Calculated properties

Calculations on PdNi intermetallic (P-6m2, No. 187) with DFT-PBEsol yield a min. optical phonon freq. at Γ (imag. as negative) of 125.5 cm⁻¹. With DFT-r2SCAN, we obtain for the strontium zirconium oxide SrZrO2 (R3m, No. 160) a min. optical phonon freq. at Γ (imag. as negative) of 93.95 cm⁻¹.